First-principles data

WAs (I41md), (110) surface, 3.5 Å film by LDA -> DOS near EF (about ±0.2 eV) 1.131 states/eV per atom
CsRbLiInCl6 (F-43m) by HSE06@PBE -> theoretical Eg 4.33 eV
TiMo3S4Se4 (Pmm2), neutral Mo-on-Se antisite (next to 2 Mo and 1 Ti), 24-atom cell, from the pure elements by LDA (remark: doubtful: it includes the strain energy of another functional's geometry) -> energy of formation 3.42 eV
Ti5MoIr6 (Pm), neutral V_Ir (site 4 of 6), calculated in a cell of 24 atoms by PBEsol -> average outward breathing displacement of the defect's nearest neighbours -0.041 Å, largest displacement of a host atom 0.230 Å